DFT results

Within GFN1-xTB (tight binding), B2 N1 P1 in #8 (-2.4% uniaxial strain along [001]) is found to have a V/N of 9.7 Å³ per atom.
Within MACE-MPA-0 (machine-learned potential), C2 Ta1 Ti1 in #123 is found to have a V/N of 10.7 Å³ per atom.
Within r2SCAN, 1H-CaAlSi (+1% biaxial strain in the (0001) plane) is found to have a V/N of 22.7 Å³ per atom.
Pb1 Sn1 in #225 was studied in PBE, where its V/N equals 31.8 Å³ per atom.
Within r2SCAN, BaSeS in Cc is found to have a V/N of 31.8 Å³ per atom.
C2 Hf1 Zr1 in #123 was studied in PET-OMAD-S (machine-learned potential), where its V/N equals 12.5 Å³ per atom.
Within PET-OMat-S (machine-learned potential), C1 Cr1 N1 Ti1 in #123 (remark: not the ground state) is found to have a V/N of 9.5 Å³ per atom.
Within PBEsol, Al3 As4 Ga2 P1 in #119 is found to have a V/N of 22.3 Å³ per atom.